First-principles data

An ordered alloy with As substituting for 1 of 8 Si atoms in Si (Fd-3m) (neutral Si7As supercell, space group P-43m, uniaxial tension along [111], all other stress components relaxed) was studied in r2SCAN, where its separation of the silicon–arsenic neighbours most extended by the load at 0% applied tensile strain equals 2.439 Å, its separation of the silicon–arsenic neighbours most extended by the load at 1% applied tensile strain equals 2.453 Å, its separation of the silicon–arsenic neighbours most extended by the load at 2.5% applied tensile strain equals 2.475 Å, its separation of the silicon–arsenic neighbours most extended by the load at 5% applied tensile strain equals 2.520 Å, its separation of the silicon–arsenic neighbours most extended by the load at 7.5% applied tensile strain equals 2.583 Å and its separation of the silicon–arsenic neighbours most extended by the load at 10% applied tensile strain equals 2.665 Å.